Simulation summary

- O-covered Ir(111) (0.25 ML, fcc sites, 2×2), C atom (in C2H5Zn; bonded to 2 H, C and Zn) of reacted ZnEt2 (split into C2H5Zn (on Ir) and C2H5 (on Ir)), surface coverage 0.98 nm⁻²: r²SCAN ΔSCF on r²SCAN+rVV10 geometries (remark: its lab check passed, but had no case like this; other products may be lower) Fermi-referenced C 1s XPS binding energy calibrated to a single measured peak 282.74 eV
- amorphous SiO2 with 4.1 OH groups/nm², C atom (in C3H10N, which has no bond to the surface; bonded to 2 H, N and C) of reacted HNEtMe (turned into C3H10N (with H from the slab, with no bond to the surface)), surface coverage 0.69 nm⁻²: PBEsol ΔSCF on r²SCAN+rVV10 geometries (remark: its lab check passed, but had no case like this; one small patch, and a learned potential made the glass; the surface is metastable, as it has a lower form; other products may be lower) C 1s binding energy (referenced to the vacuum level of the adsorbate-free surface, calibrated to one measured line) 292.05 eV
- bare m-HfO2(-111) surface, C atom (bonded to 3 H and N; C-N 1.46 Å) of intact adsorbed Hf(NMe2)4, surface coverage 0.76 nm⁻²: PBEsol ΔSCF on r²SCAN+rVV10 geometries (remark: its lab check passed, but had no case like this) C 1s binding energy (referenced to the vacuum level of the adsorbate-free surface, calibrated to one measured line) 290.77 eV
- Si(111), with one Cl on each top Si atom, C atom (in C2H6In; bonded to 3 H and In; one of 2 alike) of reacted InMe3 (split into C2H6ClIn (with Cl from the slab, with no bond to the surface) and CH3 (on Si)), coverage 0.87 per nm²: PBEsol ΔSCF on r²SCAN+rVV10 geometries (remark: its lab check passed, but had no case like this; other products may be lower) C 1s binding energy (referenced to the vacuum level of the adsorbate-free surface, calibrated to one measured line) 288.89 eV
- amorphous Al2O3 with 7.2 OH per nm², C atom (in C2H5; bonded to 3 H and C) of reacted ZnEt2 (split into C2H5Zn (on O) and C2H5 (on Al)), coverage 0.45 per nm²: HSE06 ΔSCF on r²SCAN+rVV10 geometries (remark: its lab check passed, but had no case like this; one small patch, and a learned potential made the glass; the surface is metastable, as it has a lower form; other products may be lower) C 1s binding energy (referenced to the vacuum level of the adsorbate-free surface, calibrated to one measured line) 289.49 eV
- hydroxylated monoclinic ZrO2(-111), with 4.5 bridging OH per nm², C atom (in C6H4N3; bonded to H and 2 C; one of 4 alike) of reacted benzotriazole (split into C6H4N3 (on Zr) and H (on O)), coverage 0.75 per nm²: HSE06 ΔSCF on r²SCAN+rVV10 geometries (remark: its lab check passed, but had no case like this; other products may be lower) C 1s binding energy (referenced to the vacuum level of the adsorbate-free surface, calibrated to one measured line) 289.71 eV
- Si0.5Ge0.5(100)(2×1) surface with one hydrogen atom bonded to each end of every dimer, C atom (in CO; bonded to O, and to Si and Ge of the surface) of reacted CO (inserted into a surface Ge-Si bond), surface coverage 0.82 nm⁻²: r²SCAN ΔSCF on r²SCAN+rVV10 geometries (remark: one random arrangement of the alloy; other products may be lower; less sure, as electrons probably drifted into a level that the hole pulls down) C 1s binding energy (referenced to the vacuum level of the adsorbate-free surface, calibrated to one measured line) 290.21 eV
- clean (001) face of TiSi2 in the C54 structure, C atom (bonded to 2 C and N; one of 2 alike) of intact adsorbed benzotriazole, surface coverage 0.64 nm⁻²: RPBE ΔSCF on r²SCAN+rVV10 geometries (remark: its lab check passed, but had no case like this; the thin slab distorts; the surface is metastable, as it has a lower form) Fermi-referenced C 1s XPS binding energy calibrated to a single measured peak 285.62 eV